formula, space group, functional, ΔHf [eV/atom]
RbTlS3, P21, r²SCAN+rVV10, -0.58